Computed values

amorphous Y0.86Zr0.14O0.974N0.398 | r2SCAN+rVV10 (remark: a learned potential made the glass) | mass density: 5.129 g cm⁻³ | Young's modulus: 114 GPa | avg. CN of cations: 5.68 | average distance between bonded atoms: 2.281 angstrom | energy of formation ΔEf: -3.12 eV per atom
amorphous Si60H22N18 (mass density 2.321 g cm⁻³) | DFT (r2SCAN) (remark: a learned potential made the glass) | static relative permittivity: 11.9
amorphous Hf0.54La0.46O1.018N0.501 | r2SCAN+rVV10 (remark: a learned potential made the glass) | mass density: 7.803 g cm⁻³ | Young's modulus: 100 GPa | avg. CN of cations: 5.92 | average distance between bonded atoms: 2.297 angstrom | energy of formation ΔEf: -3.00 eV per atom
amorphous Ge36S64 | a learned potential | mass density: 2.769 g cm⁻³ | number density (ρN): 35.73 atoms/nm³ | average coordination: 2.69